{"formula": "silicon dangling bond back-bonded to three nitrogen atoms near the interface of Si3N4 with the (1-100) surface of GaN", "case": "4.5 Å into the a-Si3N4 from interface 1", "xc": "HSE", "remark": "one site in one model; one charge is only metastable; this method missed its lab check", "Fermi level above the amorphous Si3N4 VBM at which charge states +1 and -1 have equal formation energy [eV]": 2.46, "CTL (+1/-1) depth below the a-Si3N4 CBM [eV]": 1.98}
{"formula": "N vacancy near the interface of SiO2 on Si3N4 (model 2)", "case": "1.2 Å from interface 2 in a-Si3N4, coordinated by 3 Si", "xc": "TASK", "remark": "one site in one model; the defect moves or rebonds away from this site; the same calculation in HSE06 missed its lab check", "Fermi level above the amorphous Si3N4 VBM at which charge states +1 and -1 have equal formation energy [eV]": 1.66}
{"formula": "vacant N site near the boundary between non-crystalline Al2O3 and non-crystalline Si3N4", "case": "5.2 Å from interface 2 in a-Si3N4, coordinated by 3 Si", "xc": "r²SCAN", "remark": "one site in one model; one charge is only metastable; the same calculation in HSE06 missed its lab check", "Fermi level above the amorphous Si3N4 VBM at which charge states +2 and +1 have equal formation energy [eV]": -0.13}